{"compound": "orthorhombic bismuth metasilicate", "space_group": "No. 36", "method": "DFT-HSE06", "computed energy gap [eV]": 4.02}